| formula | space group | functional | remark | result |
|---|---|---|---|---|
| GaMo$_{4}$Se$_{4}$Te$_{4}$ | F$\bar{4}$3m | r²SCAN | the magnetic order is undecided | maximum local magnetic moment 0.20 μB; magnetisation μ$_{0M}$ 0.04 T; magnetic energy difference ΔE = E$_{other}$ − E$_{FM}$ (lowest-energy other order) 0.0 meV per magnetic atom |
| Cd$_{16}$Mg$_{8}$MnSe$_{32}$Zn$_{7}$ | I$\bar{4}$ | r²SCAN+rVV10 | - | modulus of rigidity 18 GPa; Young modulus 48 GPa |
| (114)-oriented Fe$_{3}$Pd$_{13}$ surface | P4/mmm | r²SCAN | - | work function Φ 5.0 eV |
| B$_{3}$O$_{6}$Y | Ibam | r²SCAN | - | bulk modulus B$_{0}$ 155 GPa |